Calculated properties

Within PET-OMat-S (machine-learned potential), the strontium aluminum telluride SrAl<sub>2</sub>Te<sub>4</sub> (space group #125) (remark: without LO-TO splitting) is found to have a highest optical phonon frequency at Γ of 353 cm^-1.
PtSn2Nb2S10 (space group Cm) was studied in rVV10 (remark: without LO-TO splitting), where its highest optical phonon frequency at Γ equals 384 cm^-1.
Within MACE-MPA-0 (machine-learned potential), the Ba-Ca-Mg-In compound BaCa<sub>2</sub>Mg<sub>2</sub>In<sub>2</sub> (space group #166) (remark: without LO-TO splitting) is found to have a highest optical phonon frequency at Γ of 209 cm^-1.
the scandium rhodium silicide ScRhSi<sub>3</sub> (space group #65) was studied in DFT-PBEsol (remark: without LO-TO splitting), where its highest optical phonon frequency at Γ equals 487 cm^-1.
Within DFT-PBEsol, the Mg-Zr-Rh compound MgZr<sub>2</sub>Rh (space group #99) (remark: without LO-TO splitting) is found to have a highest optical phonon frequency at Γ of 284 cm^-1.
Within DFT-PBEsol, the Y-Hf-Rh compound Y<sub>4</sub>HfRh<sub>5</sub> (space group #123) (remark: without LO-TO splitting) is found to have a highest optical phonon frequency at Γ of 205 cm^-1.
the Rh-Co-Al compound RhCoAl<sub>2</sub> (space group #225) was studied in DFT-PBEsol (remark: without LO-TO splitting), where its highest optical phonon frequency at Γ equals 350 cm^-1.
Within optB88-vdW, strontium hexafluorogermanate (space group #166) (remark: without LO-TO splitting) is found to have a highest optical phonon frequency at Γ of 585 cm^-1.
Within DFT-PBEsol, the Ba-Sr-Zn compound BaSr<sub>2</sub>Zn (space group #123) (remark: without LO-TO splitting) is found to have a highest optical phonon frequency at Γ of 110 cm^-1.
the Ta-W-Cr compound Ta<sub>4</sub>WCr (space group #123) was studied in SevenNet-l3i5 (machine-learned potential) (remark: without LO-TO splitting), where its highest optical phonon frequency at Γ equals 241 cm^-1.
Within EAM (force field), the Ti-Co-Cu compound Ti<sub>6</sub>Co<sub>5</sub>Cu (space group #71) (remark: without LO-TO splitting) is found to have a highest optical phonon frequency at Γ of 299 cm^-1.
Within SevenNet-l3i5 (machine-learned potential), the Ti-Ta-Nb compound Ti<sub>3</sub>TaNb (space group #12) (remark: without LO-TO splitting) is found to have a highest optical phonon frequency at Γ of 168 cm^-1.